DFT results

[hybrid DFT (HSE06)] ordered Ga0.75Al0.25P (space group P-43m, no. 215), substitutional Sc impurity at the Ga site, an ordered alloy: distance from the Sc atom to its nearest neighbour, P (charge 0) = 2.50 Å, displacement of the Sc atom from the lattice site (charge 0) = 0.02 Å